rSCAN predicts that orthorhombic AlO4P (space group Pnma) has a calculated band gap of 6.51 eV. Measurements on AlO4P (phase not stated) find an optical gap of 8.1 eV.

hybrid DFT (HSE06) predicts that trigonal S7SeSn2Ti2 (space group P3m1) has a calculated band gap of 0.46 eV.

AM05 gives orthorhombic AuCsTe (space group Pmma) ((001) in-plane biaxial strain of -1.2%) a calculated band gap of 1.08 eV.

hybrid DFT (HSE06) predicts that orthorhombic HfO4Sn (space group Cmmm) ((001) in-plane biaxial strain of -1%) has a calculated band gap of 4.18 eV.

HSE06@PBE gives orthorhombic ordered Si0.5Ge0.5 (space group Pmma) ((001) in-plane biaxial strain of -0.5%) a calculated band gap of 0.84 eV. In the lab, Si0.5Ge0.5 (alloy, amorphous) shows an optical gap of 1.43 eV (film, hydrogenated a-Si,Ge:H, about 50 at.% Ge, magnetron sputtered, Tauc plot).

DFT (LDA) gives rhombohedral AlInO3 (space group R32) (+3% uniaxial deformation along [1-100], cell otherwise fixed) a calculated band gap of 2.10 eV.

DFT (PBE) gives Pt3NiGeSi3 (space group Pm) (at 4 GPa) a calculated band gap of 0.00 eV.

DFT (LDA) gives orthorhombic Ag2I3K (space group Cmcm) a calculated band gap of 1.89 eV.